First-principles data

formula  symmetry  system  functional  surface energy per unit area [J m-2]
Bi2O2(SO4)  C2/c, no. 15  (20-1)-oriented surface  r2SCAN  0.5
Zr5Co4Ni (103) surface  P4/mmm, no. 123  -  r2SCAN  2.1
CoTaTe2 (100) surface  P21/c, no. 14  -  r2SCAN+rVV10  0.2
Fe4AlSi3 (10-11) surface  R3, no. 146  -  r2SCAN  2.0
ZrSnO4 (11-1) surface  P2/c, no. 13  -  r2SCAN  1.4
Ni4TiGeO8 (100) surface  F-43m, no. 216  -  r2SCAN  1.4
Pd(AsF6)2 (01-2) surface  P-1, no. 2  -  r2SCAN+rVV10  0.3
CsLiSO3·2H2O  Cm  (20-1) surface  r2SCAN+rVV10  0.4